compound, space group, theory, result
tetragonal CrPt12Ga3 intermetallic, P4/mmm, DFT (r2SCAN), "electrons per atom (filled shells, Ga 4p) 2.1; band centre from the Fermi level (filled shells, Ga 4p) -5.03 eV"
trigonal rubidium rhenium fluoride Rb2ReF6, P-3m1, DFT (r2SCAN), "electrons per atom (filled shells, Rb 4p) 6.0; band centre from the valence band top (filled shells, Rb 4p) -9.99 eV; electrons per atom (filled shells, Re 5d) 4.4; band centre from the valence band top (filled shells, Re 5d) -3.44 eV; electrons per atom (filled shells, F 2p) 5.6; band centre from the valence band top (filled shells, F 2p) -4.99 eV"
InIrF6, C2/m, r2SCAN+rVV10, "electrons per atom (filled shells, F 2p) 5.5; band centre from the valence band top (filled shells, F 2p) -5.26 eV"
C12H7CuF5N, P-1, r2SCAN+rVV10, "electrons per atom (filled shells, C 2p) 2.5; band centre from the valence band top (filled shells, C 2p) -5.78 eV; electrons per atom (filled shells, F 2p) 5.0; band centre from the valence band top (filled shells, F 2p) -7.01 eV"
monoclinic sodium calcium thorium selenide Na2CaThSe4, P2/m, r2SCAN+rVV10, "electrons per atom (filled shells, Th 6d) 2.3; electrons per atom (filled shells, Th 5f) 0.6; band centre from the valence band top (filled shells, Th 5f) -0.92 eV; electrons per atom (filled shells, Se 4p) 4.9; band centre from the valence band top (filled shells, Se 4p) -1.33 eV"
TlRu2(P2O7)2, P-1, DFT (r2SCAN), "electrons per atom (filled shells, P 3p) 1.0; band centre from the valence band top (filled shells, P 3p) -7.29 eV; electrons per atom (filled shells, O 2p) 4.8; band centre from the valence band top (filled shells, O 2p) -5.14 eV"
tetragonal Ag5Au4Zn4 intermetallic, I4/m, DFT (r2SCAN), "electrons per atom (filled shells, Ag 4d) 9.9; band centre from the Fermi level (filled shells, Ag 4d) -5.16 eV; electrons per atom (filled shells, Au 5d) 9.8; band centre from the Fermi level (filled shells, Au 5d) -4.73 eV; electrons per atom (filled shells, Zn 3d) 10; band centre from the Fermi level (filled shells, Zn 3d) -7.80 eV"
tetragonal Zr2TaPd9 intermetallic, P4/mmm, DFT (r2SCAN), "electrons per atom (filled shells, Zr 4d) 2.8; band centre from the Fermi level (filled shells, Zr 4d) -4.11 eV; electrons per atom (filled shells, Ta 5d) 3.7; band centre from the Fermi level (filled shells, Ta 5d) -3.83 eV; electrons per atom (filled shells, Pd 4d) 9.2; band centre from the Fermi level (filled shells, Pd 4d) -4.30 eV"
CuCo4AlSe8, F-43m, DFT (r2SCAN), "electrons per atom (filled shells, Cu 3d) 9.7; band centre from the valence band top (filled shells, Cu 3d) -2.26 eV; electrons per atom (filled shells, Co 3d) 7.7; band centre from the valence band top (filled shells, Co 3d) -1.68 eV; electrons per atom (filled shells, Al 3p) 1.7; electrons per atom (filled shells, Se 4p) 4.5"
rhombohedral magnesium nickel aluminum oxide MgNiAl4O8, R3m, r2SCAN+U, "electrons per atom (filled shells, Ni 3d) 8.2; band centre from the valence band top (filled shells, Ni 3d) -2.28 eV; electrons per atom (filled shells, Al 3p) 0.7; band centre from the valence band top (filled shells, Al 3p) -4.87 eV; electrons per atom (filled shells, O 2p) 5.2; band centre from the valence band top (filled shells, O 2p) -3.64 eV"
monoclinic CsNd(SeO3)2, C2/c, DFT (r2SCAN), "electrons per atom (filled shells, Cs 5p) 6.0; band centre from the valence band top (filled shells, Cs 5p) -6.20 eV; electrons per atom (filled shells, Nd 5d) 1.1; band centre from the valence band top (filled shells, Nd 5d) -3.10 eV; electrons per atom (filled shells, Se 4p) 2.1; band centre from the valence band top (filled shells, Se 4p) -4.63 eV"
orthorhombic lithium cerium yttrium sulfide LiCeYS4, Imma, r2SCAN+rVV10, "electrons per atom (filled shells, Ce 5d) 2.1; electrons per atom (filled shells, Ce 4f) 1.0; band centre from the valence band top (filled shells, Ce 4f) -0.58 eV; electrons per atom (filled shells, Y 4d) 1.7; electrons per atom (filled shells, S 3p) 4.7; band centre from the valence band top (filled shells, S 3p) -1.28 eV"
hexagonal CePtCd intermetallic, P-62m, DFT (r2SCAN), "electrons per atom (filled shells, Cd 4d) 9.9; band centre from the Fermi level (filled shells, Cd 4d) -9.02 eV"
Bi2Au5F21, P-1, DFT (r2SCAN), "electrons per atom (filled shells, Bi 6s) 1.9; band centre from the valence band top (filled shells, Bi 6s) -7.32 eV; electrons per atom (filled shells, Bi 6p) 0.8; band centre from the valence band top (filled shells, Bi 6p) -4.71 eV; electrons per atom (filled shells, Au 5d) 8.6; band centre from the valence band top (filled shells, Au 5d) -2.72 eV"
trigonal V2CSe2, P-3m1, r2SCAN+rVV10, "electrons per atom (filled shells, V 3d) 3.8; band centre from the Fermi level (filled shells, V 3d) -2.92 eV; electrons per atom (filled shells, C 2p) 3.4; band centre from the Fermi level (filled shells, C 2p) -4.36 eV; electrons per atom (filled shells, Se 4p) 4.3; band centre from the Fermi level (filled shells, Se 4p) -3.47 eV"
monoclinic cesium actinium bismuth selenide Cs2AcBiSe4, P2/m, r2SCAN+rVV10, "electrons per atom (filled shells, Ac 5f) 0.5; band centre from the valence band top (filled shells, Ac 5f) -2.33 eV; electrons per atom (filled shells, Se 4p) 4.8; band centre from the valence band top (filled shells, Se 4p) -1.14 eV"
tetragonal lanthanum platinum copper phosphide La2Pt3CuP4, P-4m2, DFT (r2SCAN), "electrons per atom (filled shells, La 5d) 2.2; band centre from the Fermi level (filled shells, La 5d) -3.55 eV; electrons per atom (filled shells, La 4f) 0.2; band centre from the Fermi level (filled shells, La 4f) -2.25 eV; electrons per atom (filled shells, Pt 5d) 8.8; band centre from the Fermi level (filled shells, Pt 5d) -4.50 eV"
monoclinic LaMg3Pt intermetallic, P2_1/m, DFT (r2SCAN), "electrons per atom (filled shells, La 5d) 2.6; band centre from the Fermi level (filled shells, La 5d) -2.22 eV; electrons per atom (filled shells, La 4f) 0.2; band centre from the Fermi level (filled shells, La 4f) -1.92 eV; electrons per atom (filled shells, Pt 5d) 9.2; band centre from the Fermi level (filled shells, Pt 5d) -3.49 eV"
tetragonal Pd9Cu2In intermetallic, P4/mmm, DFT (r2SCAN), "electrons per atom (filled shells, In 5p) 1.9; band centre from the Fermi level (filled shells, In 5p) -3.73 eV"
SrIr2CuGa4, R-3m, DFT (r2SCAN), "electrons per atom (filled shells, Ir 5d) 8.2; band centre from the Fermi level (filled shells, Ir 5d) -2.90 eV; electrons per atom (filled shells, Cu 3d) 9.7; band centre from the Fermi level (filled shells, Cu 3d) -3.73 eV; electrons per atom (filled shells, Ga 4s) 1.2; band centre from the Fermi level (filled shells, Ga 4s) -6.88 eV"
MgP4, P21/c, DFT (r2SCAN), "electrons per atom (filled shells, P 3p) 3.6; band centre from the valence band top (filled shells, P 3p) -3.85 eV"
rhombohedral titanium niobium antimonide Ti3Nb3Sb2, R32, DFT (r2SCAN), "electrons per atom (filled shells, Ti 3d) 2.9; band centre from the Fermi level (filled shells, Ti 3d) -1.40 eV; electrons per atom (filled shells, Nb 4d) 4.5; band centre from the Fermi level (filled shells, Nb 4d) -1.74 eV; electrons per atom (filled shells, Sb 5s) 1.4; band centre from the Fermi level (filled shells, Sb 5s) -10.57 eV"
monoclinic RbInP2S7, C2, r2SCAN+rVV10, "electrons per atom (filled shells, S 3p) 4.6; band centre from the valence band top (filled shells, S 3p) -2.28 eV"
cubic vanadium indium antimonide V6InSb, Pm-3, DFT (r2SCAN), "electrons per atom (filled shells, V 3d) 4.0; band centre from the Fermi level (filled shells, V 3d) -1.63 eV; electrons per atom (filled shells, In 5s) 1.2; band centre from the Fermi level (filled shells, In 5s) -6.82 eV; electrons per atom (filled shells, In 5p) 2.9; band centre from the Fermi level (filled shells, In 5p) -2.76 eV"
Au2Zn7, P-3m1, DFT (r2SCAN), "electrons per atom (filled shells, Au 5d) 9.8; band centre from the Fermi level (filled shells, Au 5d) -5.73 eV; electrons per atom (filled shells, Zn 3d) 10; band centre from the Fermi level (filled shells, Zn 3d) -8.29 eV"
tetragonal Ta4NbRu intermetallic, P4/mmm, DFT (r2SCAN), "electrons per atom (filled shells, Ta 5d) 3.9; band centre from the Fermi level (filled shells, Ta 5d) -2.19 eV; electrons per atom (filled shells, Nb 4d) 4.4; band centre from the Fermi level (filled shells, Nb 4d) -1.75 eV; electrons per atom (filled shells, Ru 4d) 7.3; band centre from the Fermi level (filled shells, Ru 4d) -3.19 eV"
triclinic C20H24Mo2N2O8, P-1, r2SCAN+rVV10, "electrons per atom (filled shells, N 2p) 3.2; band centre from the valence band top (filled shells, N 2p) -5.16 eV; electrons per atom (filled shells, H 1s) 0.6; band centre from the valence band top (filled shells, H 1s) -6.91 eV; electrons per atom (filled shells, Mo 4d) 4.5; band centre from the valence band top (filled shells, Mo 4d) -1.92 eV"
orthorhombic barium mercury selenide BaHgSe2, Pmc2_1, r2SCAN+rVV10, "electrons per atom (filled shells, Ba 5p) 6.0; band centre from the valence band top (filled shells, Ba 5p) -12.38 eV; electrons per atom (filled shells, Hg 5d) 9.9; band centre from the valence band top (filled shells, Hg 5d) -6.55 eV; electrons per atom (filled shells, Se 4p) 5.2; band centre from the valence band top (filled shells, Se 4p) -1.69 eV"
Sc2PtGa, P21/m, DFT (r2SCAN), "electrons per atom (filled shells, Ga 4p) 2.7; band centre from the Fermi level (filled shells, Ga 4p) -2.30 eV"
tetragonal lanthanum scandium arsenide La2ScAs2, P4/mbm, r2SCAN+rVV10, "electrons per atom (filled shells, La 5d) 2.2; electrons per atom (filled shells, La 4f) 0.2; band centre from the Fermi level (filled shells, La 4f) -2.15 eV; electrons per atom (filled shells, Sc 3d) 1.6; band centre from the Fermi level (filled shells, Sc 3d) -1.63 eV; electrons per atom (filled shells, As 4s) 1.5"
tetragonal platinum silicide PtSi, I4/mcm, DFT (r2SCAN), "electrons per atom (filled shells, Pt 5d) 9.0; band centre from the Fermi level (filled shells, Pt 5d) -3.85 eV; electrons per atom (filled shells, Si 3p) 2.7; band centre from the Fermi level (filled shells, Si 3p) -4.45 eV"
monoclinic Hf5C4O, C2/m, DFT (r2SCAN), "electrons per atom (filled shells, Hf 5d) 2.6; band centre from the Fermi level (filled shells, Hf 5d) -4.32 eV; electrons per atom (filled shells, C 2p) 3.4; band centre from the Fermi level (filled shells, C 2p) -3.64 eV; electrons per atom (filled shells, O 2p) 4.9; band centre from the Fermi level (filled shells, O 2p) -6.85 eV"